First-principles data

hydrogenated amorphous carbon (a-C:H) with 36% H (modelled as C96H54), reaction C=C + H2O → C(OH)-CH of one molecule with one C=C bond, at one 1.37 Å bond picked for a low product, with the attacked C bonded to 1 H and 2 C, and the double bond's other C to 3 C at angles of 108° and 127° to the bond | r2SCAN+rVV10 (remark: this method missed its lab check on reaction energies; the glass is a bond-switching model) | reaction energy ΔE referenced to the isolated molecule and the bare glass, negative if favorable: -0.93 eV
reaction W((CH3)3CN)* + O* → W(CH3C(CH2)(CH3)N)* + OH* on W(110) | optB88-vdW//rev-vdW-DF2 (remark: this method puts whole depositions too far uphill; a bond is so stretched that an adsorbate may be little more than its pieces; a ligand is bound by another atom than usual) | Δ_rE for separately adsorbed species: 1.12 eV
the reaction SiIN(C(CH3)(NCH3))(CH3)* → Me-amd* + SiI* on Si-terminated NiSi2(111), Me-amd: N,N'-dimethylacetamidinate | RPBE//rev-vdW-DF2 (remark: not checked against measurements) | Δ_rE for separately adsorbed species: -0.15 eV
bare ruthenium(0001), reaction Hf(OtBu)4 → C16H35HfO4* + H* (by C-H scission; Hf(OtBu)4 = tetrakis(tert-butoxo)hafnium) at a full inhibitor layer of 3-hexyne (bound by hexyne → C6H9* + ½ H2; 3.2 per nm²), 1.57 nm² surface unit cell | r2SCAN+rVV10 (remark: not checked against measurements; the inhibitors move aside, over an unknown barrier) | reaction energy before product desorption, relative to the separated reactants: 0.49 eV
the reaction Al(CH2CHCH2)* → Al* + CH2CHCH2* on Al/Ir-terminated IrAl(110) | RPBE//rev-vdW-DF2 (remark: this method puts whole depositions too far uphill) | Δ_rE for separately adsorbed species: -0.08 eV
bare molybdenum(110), reaction RuCpEt(CO)2 → Ru(C5H5)(CO)2* + Et* (RuCpEt(CO)2 = dicarbonyl(cyclopentadienyl)(ethyl)ruthenium), 1.12 nm² surface unit cell | rev-vdW-DF2//r2SCAN+rVV10 (remark: not checked against measurements) | reaction energy with the products still adsorbed and the surface annealed, referenced to the separated reactants: -5.01 eV
reaction Ti(CH3CH(CH3)O)4* → Ti(CH3CH(CH3)O)3* + CH3CH(CH3)O* on N/Ti-terminated TiN(100) | optB88-vdW//rev-vdW-DF2 (remark: this method puts whole depositions too far uphill) | Δ_rE for separately adsorbed species: 1.37 eV
reaction Rh(MeCp)(chd)* → Rh(MeCp)* + chd* on Rh(111), chd: 1,3-cyclohexadiene | rev-vdW-DF2 (remark: this method puts whole depositions too far uphill) | Δ_rE for separately adsorbed species: -2.16 eV
dissociation of adsorbed C₂H₂ into adsorbed CHC and H on the Al/Ni-terminated NiAl(110) surface | rev-vdW-DF2 (remark: not checked against measurements) | Δ_rE for separately adsorbed species: 0.48 eV
dissociation of adsorbed CH₃CH₂CH₂ into adsorbed CH₃CHCH₂ and H on the Al/Rh-terminated RhAl(110) surface | r2SCAN+rVV10//rev-vdW-DF2 (remark: not checked against measurements) | Δ_rE for separately adsorbed species: -0.52 eV
a-HfO₂ with a surface OH coverage of 6.7 per nm², reaction ethanedithiol → C2H5S2* + H* (by S-H scission; ethanedithiol = 1,2-ethanedithiol), 1.19 nm² surface unit cell | r2SCAN+rVV10 (remark: not checked against measurements; one patch of a glass that a learned potential made) | reaction energy before product desorption, relative to the separated reactants: -0.93 eV
surface reaction SiCl(ads) → Cl(ads) + Si(ads) on Si-terminated t-WSi₂(112), t = tetragonal | optB88-vdW//rev-vdW-DF2 (remark: not checked against measurements) | Δ_rE for separately adsorbed species: -0.51 eV
reaction Al(Me-amd)(C2H5)* → Al(Me-amd)* + C2H5* on Al-terminated θ-CuAl2(001), Me-amd: N,N'-dimethylacetamidinate | optB88-vdW//rev-vdW-DF2 (remark: this method puts whole depositions too far uphill) | Δ_rE for separately adsorbed species: 0.33 eV
amorphous Al2O3, reaction Al-O + HCl → Al-Cl + H-O of one molecule with one Al-O bond, mean over 3 typical bonds | rev-vdW-DF2 on r2SCAN+rVV10 geometries (remark: the same calculation in r2SCAN+rVV10 missed its lab check on reaction energies; a learned potential made the glass; the search is unsure in glasses with a metal; many such bonds gave no path; at some sites the attacked bond doesn't fully break) | reaction energy ΔE referenced to the isolated molecule and the bare glass, negative if favorable: 2.88 eV
TiO₂ with an amorphous structure, reaction Ti-O + HF → Ti-F + H-O of one molecule with one Ti-O bond, lowest among the bonds of this kind examined | rev-vdW-DF2 on r2SCAN+rVV10 geometries (remark: the same calculation in r2SCAN+rVV10 missed its lab check on reaction energies; a learned potential made the glass; the search is unsure in glasses with a metal; the attacked bond doesn't fully break) | reaction energy ΔE referenced to the isolated molecule and the bare glass, negative if favorable: -1.10 eV
adsorbate-free Cu(111), etch step XeF2(g) → F (on 3 Cu) + XeF (on 2 Cu) (XeF2 breaking its Xe-F bond), surface unit cell of 0.88 nm² | rev-vdW-DF2//r2SCAN+rVV10 (remark: not checked against measurements) | energy change from the separated reactants to the product: -1.75 eV
elementary step CH₃N* + * → CH₂N* + H* on RuAl(100) with Al termination | r2SCAN+rVV10//rev-vdW-DF2 (remark: not checked against measurements) | Δ_rE for separately adsorbed species: 0.51 eV
organosilicate glass (SiCOH) with CH2 as a quarter of its bridges (modelled as Si32C16O48H32), reaction Si-O + H2 → Si-H + H-O of one molecule with one Si-O bond, at one 1.63 Å bond picked for a low transition state, with the attacked Si bonded to 3 O and 1 C, and the leaving O to 2 Si at an angle of 138° to the bond | r2SCAN+rVV10 (remark: this method missed its lab check on reaction energies; the glass is a bond-switching model) | reaction energy ΔE referenced to the isolated molecule and the bare glass, negative if favorable: 1.09 eV
(101)-oriented α-cristobalite SiO₂ with 4.9 single surface silanol groups per square nanometer, etch step (*O)3Sn(OH) + HF(g) → (*O)3SnF + H2O(g) (HF replacing OH; Sn in place of the reacting Si atom), 1.63 nm² supercell | HSE06-D3(BJ)//r2SCAN+rVV10 with a ωB97M-V cluster correction (remark: not checked against measurements) | ΔE (separated reactants → separated products): -0.11 eV | E(adsorbed products) − E(separated reactants): -0.80 eV | desorption energy E_des of the volatile product: 0.69 eV
dissociation of adsorbed SiCl₂F into adsorbed SiCl₂ and F on the Ni/Si-terminated NiSi(111) surface | r2SCAN+rVV10//rev-vdW-DF2 (remark: not checked against measurements) | Δ_rE for separately adsorbed species: -0.53 eV
Cu₂O(100) with a bridging OH density of 5.6 nm⁻², as a model of the native oxide on Cu, reaction O-[C3H9Si]* + HfCl4 → O-HfCl3* + [C3H9Si]Cl at a full inhibitor layer of (dimethylamino)trimethylsilane (bound by SiMe3(NMe2) + H* → SiC3H9* + C2H7N; 2.8 per nm²), 1.43 nm² surface unit cell | rev-vdW-DF2//r2SCAN+rVV10 (remark: not checked against measurements; other bonds change too) | reaction energy before product desorption, relative to the separated reactants: 1.32 eV | ΔE_rxn (separated reactants → separated products): -0.31 eV
the reaction Ir(cyclo[C(CHCH3)CHCHCHCH])(cod)* → Ir(cod)* + cyclo[C(CHCH3)CHCHCHCH]* on Si-terminated IrSi(011) (axes b < a < c), cod: 1,5-cyclooctadiene | r2SCAN+rVV10//rev-vdW-DF2 (remark: this method puts whole depositions too far uphill) | Δ_rE for separately adsorbed species: -1.15 eV
dissociation of adsorbed AlH(CH₃)I into adsorbed Al(CH₃)I and H on the Al/Sc-terminated Al₃Sc(111) surface | optB88-vdW//rev-vdW-DF2 (remark: this method puts whole depositions too far uphill) | Δ_rE for separately adsorbed species: -0.33 eV
amorphous MoO₃, OH coverage 4.1 nm⁻² (native MoOx model), reaction [C6H6N]* + Hf(NMe2)4 → NMe2* + [C6H6N]Hf(NMe2)3 (Hf(NMe2)4 = tetrakis(dimethylamido)hafnium) at a full inhibitor layer of aniline (bound by aniline + OH* → C6H6N* + H2O; 2.7 per nm²), 1.46 nm² surface unit cell | HSE06-D3(BJ)//r2SCAN+rVV10 (remark: not checked against measurements; a structure isn't fully relaxed; one patch of a glass that a learned potential made) | reaction energy before product desorption, relative to the separated reactants: -1.21 eV
reaction Mo((CH3)3CN)(N(CH3)2)* → Mo(N(CH3)2)* + (CH3)3CN* on Si-terminated Mo3Si(110) | optB88-vdW//rev-vdW-DF2 (remark: this method puts whole depositions too far uphill) | Δ_rE for separately adsorbed species: 0.33 eV
GaN(0001), with three F for every four top Ga atoms, etch step *GaF2 + *N + HF(g) + HF(g) → *GaF2-F + *N-H + HF(g) (HF splitting its H-F bond over GaF2 and N, with a second HF as the proton's relay), 1.05 nm² cell | RPBE//r2SCAN+rVV10 (remark: not checked against measurements; other bonds change too; the polar slab has an unscreened field; the product isn't quite the equation's) | ΔE_rxn (separated reactants → separated products): -0.15 eV | reaction energy to the adsorbed products, referenced to the separated reactants, excluding desorption: -0.19 eV | desorption energy of the volatile product: 0.04 eV
FSG dielectric (SiOF) with [F] = 7 at.% (Si₃₆F₈O₆₈), reaction Si-O + HF → Si-F + H-O of one molecule with one Si-O bond, lowest among the bonds of this kind examined | rev-vdW-DF2 on r2SCAN+rVV10 geometries (remark: the same calculation in r2SCAN+rVV10 missed its lab check on reaction energies; the glass is a bond-switching model) | reaction energy ΔE referenced to the isolated molecule and the bare glass, negative if favorable: -0.61 eV
the reaction RuH* + H* → Ru* + H2* on Ru/Si-terminated CsCl-type RuSi(110) | RPBE//rev-vdW-DF2 (remark: this method puts whole depositions too far uphill) | Δ_rE for separately adsorbed species: 0.28 eV
step c-[CH₂CH₂CH₂CHCH₂CH₂CHCH](ad) → cod(ad) + H(ad) on the (211) facet of Ir, cod: 1,5-cyclooctadiene | RPBE//rev-vdW-DF2 (remark: not checked against measurements) | Δ_rE for separately adsorbed species: -0.70 eV
Si(100)-(2×1), with one F on each dimer atom, etch step (*Si)SiF3 + F(g) → *Si• + SiF4(g) (F• breaking the last Si-Si back bond; once the site has reacted with 2 F2; Ge in place of one of the site's Si neighbours), 1.18 nm² cell | HSE06-D3(BJ)//r2SCAN+rVV10 (remark: not checked against measurements) | ΔE_rxn (separated reactants → separated products): -4.11 eV
otherwise H-covered Ge(001)-2×1, reaction SiH2Cl* → SiH* + HCl(g) (elimination from an adsorbed fragment; the group's Cl leaves with one of its own H atoms) at the two atoms of one dimer (Ge-SiH2Cl and Ge-H), 2.56 nm² cell | RPBE//r2SCAN+rVV10 (remark: not checked against measurements) | energy of reaction to the separated products: 2.46 eV | reaction energy ΔE before by-product desorption, products adsorbed: 2.58 eV | desorption energy of the gas-phase product: -0.13 eV
a-Si₃N₄ surface bearing 4.3 NH₂ groups and 4.3 NH groups per nm², reaction N-H* + Ru(cymene)(chd) → N-Ru(chd)(cymene·H)* (Ru(cymene)(chd) = (1,3-cyclohexadiene)(p-cymene)ruthenium), 1.16 nm² surface unit cell | optB88-vdW//r2SCAN+rVV10 (remark: not checked against measurements; its edge-sharing tetrahedra may be unusually reactive; one patch of a glass that a learned potential made; the slab has a lower form) | reaction energy before product desorption, relative to the separated reactants: 0.08 eV